First-principles data

Within r²SCAN+rVV10, a gain peak (mostly the O-H stretch of hydrogen-bonded OH bonded to Hf) in the infrared difference spectrum (after less before, reacting groups only, field normal to the surface, 20 cm-1 line width) of the step O-Hf(C5H5)2Cl* + H2O → O-Hf(C5H5)2(OH)* + HCl (earlier: HfCp2Cl2 binds at O-H and loses Cl as HCl) on (101) surface of α-cristobalite SiO2 with 4.9 Q³ silanols/nm² (computational cell 1.6 nm² in area) (remark: such values missed their lab check in r2SCAN+rVV10; the product may have lower forms) is found to have a vibrational frequency in the harmonic approximation of 3704 cm^-1.